First-principles data

Crystal, Space group, Case, Theory, Remark, Largest spin moment on one atom [μB]
Ag2MnCr2S6, C2/m, "(010) surface, 15.4 Å film", DFT-r2SCAN, -, 3.303
Ba₃Gd₄O₉, R3, -, DFT-r2SCAN, -, 6.909
3R beta-CuCNS, R3m, "substitutional Te on the Cu site, 1 in 8", DFT-r2SCAN, "doubtful: differences from other cells or methods may come from unequal k-meshes, smearings or other settings", 0.226
TaPO5, P4/nmm, "neutral P vacancy, 28-atom cell", DFT-r2SCAN, "doubtful: differences from other cells or methods may come from unequal k-meshes, smearings or other settings", 1.077